Simulation summary

## Au in Fm-3m, Cl trapped at a vacancy, Cl next to 12 Au
r2SCAN results
remark: not checked against measurements; the small cell strains the interstitial, raising its energy
interstitial Cl–vacancy binding energy without zero-point correction (positive = attractive): 2.44 eV
E<sub>bind</sub>(Cl_i–vacancy) incl. ZPE (attraction positive): 2.46 eV